Calculated properties

Task: estimate the HISS result for an O vacancy with added NH near the interface of SiO2 on Si(001) (model 2) (0.2 Å deep in a-SiO2, measured from interface 1) (remark: one site in one model; not checked against measurements).
Answer: binding energy (positive if bound) relative to a free NH radical (charge 0 before and after) 6.48 eV, binding energy (positive if bound) relative to a free NH radical (Fermi level at the VBM of Si) 6.48 eV, binding energy (positive if bound) relative to a free NH radical (Fermi level at mid-gap of Si) 6.48 eV and binding energy (positive if bound) relative to a free NH radical (Fermi level at the CBM of Si) 6.48 eV